First-principles data

ordered In₀.₅Ga₀.₅Se (space group P6₃mc) (-1.5% biaxial (0001) strain at constant perpendicular cell length) was studied in PET-OMat-S+D3(BJ) (machine-learned potential), where its frequency of the lowest Γ-point optical mode (negative values denote imaginary frequencies) equals 19.42 cm^-1. ordered Hg₀.₅Mg₀.₅S (space group P3m1) was studied in PBE, where its crystallographic density Dx equals 4.805 g/cc, its mean nearest-neighbour (NN) spacing equals 2.505 Å, its unit cell dimension a equals 4.147 Å, its lattice constant c equals 6.707 Å and its Mg-site bond length averaged over the 4 nearest neighbours equals 2.488 Å.